Calculated properties

Ti2Co4ZnAl (space group P4/mmm, No. 123)
functional: r2SCAN
optical reflectivity at a wavelength of 589 nm: 52.04 %
index of refraction n for 589 nm light: 4.644
extinction coefficient k at 589 nm: 2.622
index of refraction n for 193 nm light: 1.403
extinction coefficient k at 193 nm: 1.920

TaP (space group Cmcm, No. 63), (001) in-plane biaxial strain of -2%
functional: r2SCAN
optical reflectivity at a wavelength of 589 nm: 51.31 %
index of refraction n for 589 nm light: 3.424
extinction coefficient k at 589 nm: 2.925
index of refraction n for 193 nm light: 2.348
extinction coefficient k at 193 nm: 2.521

TiNb2S2Se4 (space group P3m1, No. 156)
functional: r2SCAN+D3(BJ)
optical reflectivity at a wavelength of 589 nm: 29.77 %
index of refraction n for 589 nm light: 3.281
extinction coefficient k at 589 nm: 0.599
index of refraction n for 193 nm light: 1.415
extinction coefficient k at 193 nm: 2.068

Hf3Ir2PdGaAl2 (space group Amm2, No. 38)
functional: LAK
optical reflectivity at a wavelength of 589 nm: 53.69 %
index of refraction n for 589 nm light: 3.664
extinction coefficient k at 589 nm: 3.145
index of refraction n for 193 nm light: 1.713
extinction coefficient k at 193 nm: 2.458

Hg2Mg2S3Te (space group P4mm, No. 99)
functional: PBEsol
optical reflectivity at a wavelength of 589 nm: 29.50 %
index of refraction n for 589 nm light: 2.908
extinction coefficient k at 589 nm: 1.108
index of refraction n for 193 nm light: 1.829
extinction coefficient k at 193 nm: 1.863

InSeO3H (space group P-1)
functional: HSE06+BSE
optical reflectivity at a wavelength of 589 nm: 13.75 %
index of refraction n for 589 nm light: 2.179

ordered Nb0.8Ta0.2W (space group P4/mmm, No. 123)
functional: PBEsol
optical reflectivity at a wavelength of 589 nm: 55.45 %
index of refraction n for 193 nm light: 0.996
extinction coefficient k at 193 nm: 3.128

Pt3AgCd2 (space group P4/mmm, No. 123), constrained to the Pt3AgZn2 lattice
functional: GAM
optical reflectivity at a wavelength of 589 nm: 58.63 %
index of refraction n for 589 nm light: 2.404
extinction coefficient k at 589 nm: 3.415
index of refraction n for 193 nm light: 1.317
extinction coefficient k at 193 nm: 1.505

post-perovskite MgSiO3, (001) plane strained biaxially by -3%, remaining dimensions unchanged
functional: SCAN+rVV10
optical reflectivity at a wavelength of 589 nm: 7.436 %
index of refraction n for 589 nm light: 1.750
extinction coefficient k at 589 nm: 0.000
index of refraction n for 193 nm light: 1.904
extinction coefficient k at 193 nm: 0.000
observed: unstrained MgSiO3 (enstatite): refractive index 1.65 (approximate average index)

AgCuF6 (space group P312, No. 149), under +3.6% shear between [1-100] and [0001]
functional: PBEsol
optical reflectivity at a wavelength of 589 nm: 55.07 %
index of refraction n for 589 nm light: 1.412
extinction coefficient k at 589 nm: 2.598
index of refraction n for 193 nm light: 0.926
extinction coefficient k at 193 nm: 0.140

CoAsS (space group Pmn2_1, No. 31)
functional: PBEsol
optical reflectivity at a wavelength of 589 nm: 51.03 %
index of refraction n for 589 nm light: 4.957
extinction coefficient k at 589 nm: 2.237
index of refraction n for 193 nm light: 1.427
extinction coefficient k at 193 nm: 1.967

TiCo5Al4 (space group P4/mmm, No. 123)
functional: TM
remark: doubtful
optical reflectivity at a wavelength of 589 nm: 47.51 %
index of refraction n for 589 nm light: 3.381
extinction coefficient k at 589 nm: 2.563
index of refraction n for 193 nm light: 1.952
extinction coefficient k at 193 nm: 2.324

TiCo5Pt4 (space group P4/mmm, No. 123)
functional: TM
optical reflectivity at a wavelength of 589 nm: 62.40 %
index of refraction n for 589 nm light: 2.838
extinction coefficient k at 589 nm: 3.933
index of refraction n for 193 nm light: 1.289
extinction coefficient k at 193 nm: 1.907

Bi (space group Pnma, No. 62)
functional: PBEsol
optical reflectivity at a wavelength of 589 nm: 95.64 %
index of refraction n for 589 nm light: 0.330
extinction coefficient k at 589 nm: 5.334
index of refraction n for 193 nm light: 0.940
extinction coefficient k at 193 nm: 2.094
observed: Bi (R-3m): refractive index 2.07 (at 630 nm, bulk metal)

CrMo2O8 (space group P-3m1, No. 164)
functional: r2SCAN+rVV10
optical reflectivity at a wavelength of 589 nm: 12.93 %
index of refraction n for 589 nm light: 2.109
extinction coefficient k at 589 nm: 0.150
index of refraction n for 193 nm light: 1.523
extinction coefficient k at 193 nm: 0.900

Ti8SiC3 (space group R-3m, No. 166)
functional: rMS-RPBEl
optical reflectivity at a wavelength of 589 nm: 48.47 %
index of refraction n for 589 nm light: 2.857
extinction coefficient k at 589 nm: 2.702
index of refraction n for 193 nm light: 1.438
extinction coefficient k at 193 nm: 2.436

Cu3AsS4 (space group Fmm2, No. 42)
functional: PBEsol
remark: doubtful: it relaxed to a cell whose proportions differ from the given one's by over 8%
optical reflectivity at a wavelength of 589 nm: 32.15 %
index of refraction n for 589 nm light: 3.242
extinction coefficient k at 589 nm: 1.057
index of refraction n for 193 nm light: 2.592
extinction coefficient k at 193 nm: 1.678
observed: Cu3AsS4 (enargite, Pmn21): refractive index 2.82 (least principal value)

YFeO3 (space group R-3c, No. 167)
functional: PBEsol
remark: doubtful
optical reflectivity at a wavelength of 589 nm: 12.30 %
index of refraction n for 589 nm light: 1.410
extinction coefficient k at 589 nm: 0.789
index of refraction n for 193 nm light: 2.161
extinction coefficient k at 193 nm: 0.850

In4Al2Sb3As3 (space group P-4m2, No. 115)
functional: PBEsol
optical reflectivity at a wavelength of 589 nm: 40.32 %
index of refraction n for 589 nm light: 4.028
index of refraction n for 193 nm light: 0.812
extinction coefficient k at 193 nm: 2.185

Hf2FeIn (space group P4/mmm, No. 123)
functional: WC
optical reflectivity at a wavelength of 589 nm: 56.04 %
index of refraction n for 589 nm light: 3.955
extinction coefficient k at 589 nm: 3.381
index of refraction n for 193 nm light: 1.137
extinction coefficient k at 193 nm: 2.575

CsCuF4 (space group P4/mmm, No. 123)
functional: PBEsol
remark: doubtful: two programs disagree under PBEsol
optical reflectivity at a wavelength of 589 nm: 6.238 %
extinction coefficient k at 589 nm: 0.520

MnAu5 (space group Pmmn, No. 59), non-spin-polarized
functional: SCAN
optical reflectivity at a wavelength of 589 nm: 67.62 %
index of refraction n for 589 nm light: 3.023
extinction coefficient k at 589 nm: 4.601
index of refraction n for 193 nm light: 1.406
extinction coefficient k at 193 nm: 1.626

1T-TiSe2, +0.75% [1-100] uniaxial strain
functional: LDA
optical reflectivity at a wavelength of 589 nm: 29.57 %
index of refraction n for 589 nm light: 2.240
extinction coefficient k at 589 nm: 1.491
index of refraction n for 193 nm light: 1.025
extinction coefficient k at 193 nm: 1.415
observed: unstrained TiSe2 (P-3m1): refractive index 5.92

Mo3CrAl2C2 (space group P3m1, No. 156)
functional: r2SCAN
remark: doubtful: two programs disagree under PBEsol
optical reflectivity at a wavelength of 589 nm: 40.84 %
extinction coefficient k at 589 nm: 2.093